* Re2Al in I4/mmm, tetragonal, (103)-oriented surface: DFT (PBEsol) work function 5.13 eV
* Nb6FeRh in Pm-3, (201) surface: DFT (r2SCAN) work function 4.05 eV
* Ti4GeSi7 in I212121, (012) surface: DFT (r2SCAN) work function 4.29 eV
* Hf3Pd3Al2 in Cmcm, orthorhombic, (131)-oriented surface: DFT (r2SCAN) work function 4.36 eV